{"formula": "Au₂SnSe₃", "sg": "Imm2", "xc": "PET-MAD-S 1.6 (machine-learned potential)", "lowest optical phonon at the zone centre (negative if imaginary) [cm⁻¹]": 25.06}
{"formula": "W3NbS6Se2", "sg": "P3m1", "xc": "GFN1-xTB (tight binding)", "lowest optical phonon at the zone centre (negative if imaginary) [cm⁻¹]": 10.77}
{"formula": "rutile HfO2", "sg": "P42/mnm", "case": "-3% biaxial strain in the (001) plane", "xc": "DFT (LDA)", "lowest optical phonon at the zone centre (negative if imaginary) [cm⁻¹]": -43.91}
{"formula": "BN", "sg": "P-6m2", "case": "under biaxial strain of +1.5% in the (0001) plane", "xc": "GFN1-xTB (tight binding)", "lowest optical phonon at the zone centre (negative if imaginary) [cm⁻¹]": 11.90}
{"formula": "Li₂TaAsO₆", "sg": "R-3", "xc": "DFT-PBEsol", "lowest optical phonon at the zone centre (negative if imaginary) [cm⁻¹]": 85.29}
{"formula": "Si2P2O", "sg": "Cmc21", "xc": "DFT-PBE", "lowest optical phonon at the zone centre (negative if imaginary) [cm⁻¹]": 101.6, "mean electronic relative permittivity": 7.376, "long-wavelength refractive index (mean over directions)": 2.716}
{"formula": "Li2MnCoP2", "sg": "P-4m2", "case": "-0.5% biaxial strain in the (001) plane", "xc": "DFT-PBE", "lowest optical phonon at the zone centre (negative if imaginary) [cm⁻¹]": 233.4}
{"formula": "PbCaHf₂O₆", "sg": "P4/mmm", "xc": "DFT-PBEsol", "lowest optical phonon at the zone centre (negative if imaginary) [cm⁻¹]": -198.9}